Simulation summary

Calculations on BrMgSbSe₂ [C2/m] with r²SCAN yield a theoretical bandgap energy of 1.87 eV. Calculations on the (1 0 1) surface of Zr-W-Mo compound ZrW₄Mo₅ [P4/mmm] (6.2 Å thick film) with HISS yield a theoretical bandgap energy of 0.00 eV. With PBEsol, we obtain for the (1 1 0) surface of barium copper arsenide (BaCuAs) [I4₁md] (4.7 Å thick film) (remark: doubtful: the gap is so narrow that the bands may be crossed or inverted) a theoretical bandgap energy of 0.08 eV. Calculations on a sheet of PbZnTe2 [P3m1] (2 layers) with HISS+SOC yield a theoretical bandgap energy of 1.30 eV. With HSEsol, we obtain for the (112̄0) surface of Fe-Co-Pd compound FeCo₃Pd₂ [P3m1] (3.9 Å thick film) a theoretical bandgap energy of 0.00 eV. With HSE06, we obtain for C₃N₄Si [Pm] a theoretical bandgap energy of 2.64 eV. Calculations on the (101̄1) surface of calcium beryllium phosphide (CaBe₂P₂) [P3̄m1] (8.7 Å thick film) with PBEsol yield a theoretical bandgap energy of 1.00 eV. With HSE03, we obtain for a free-standing 2D crystal of Se₃TeZr₂ [Cm] (2-layer slab) a theoretical bandgap energy of 0.29 eV.